| Crystal | Case | Method | Remark | Result |
|---|---|---|---|---|
| hydroxylated α-cristobalite SiO2(101) (single silanols, 4.9 OH/nm²) | C atom (bonded to 3 C and Ga; one of 3 alike) of intact adsorbed Ga(tBu)3, coverage 0.61 × 10¹⁴ cm⁻² | PBEsol ΔSCF on r²SCAN+rVV10 geometries | not checked against measurements | core-level C 1s binding-energy shift (relative to C bonded to 3 C and Ga in gaseous Ga(tBu)3) -0.71 eV |
| β-Si3N4(0001) (6.0 NH2/nm², 6.0 NH/nm²) | C atom (in a molecule with no bond to the surface; bonded to 2 O and C) of intact adsorbed tBuCOOH, coverage 0.67 × 10¹⁴ cm⁻² | r²SCAN ΔSCF on r²SCAN+rVV10 geometries | not checked against measurements; less sure, as electrons probably drifted into a level that the hole pulls down | core-level C 1s binding-energy shift (relative to C bonded to 2 O and C in gaseous tBuCOOH) -2.12 eV; final-state (screening) part of the C 1s shift (relative to C bonded to 2 O and C in gaseous tBuCOOH) -1.15 eV |
| hydroxylated α-Al2O3(0001), with 15.3 bridging OH per nm² | C atom (in C6H17HfN2O; bonded to 3 H and N; one of 2 alike) of the adsorbed product of the step O-Hf(NEtMe)3* + H2O → O-Hf(NEtMe)2(OH)* + HNEtMe (earlier: Hf(NEtMe)4 binds at O-H and loses NEtMe as HNEtMe), coverage 0.73 per nm² | HSE06 ΔSCF on r²SCAN+rVV10 geometries | not checked against measurements; the product may have lower forms | core-level C 1s binding-energy shift relative to C bonded to 3 H and N in gaseous Hf(NEtMe)4, a mean over 4 such atoms -1.32 eV |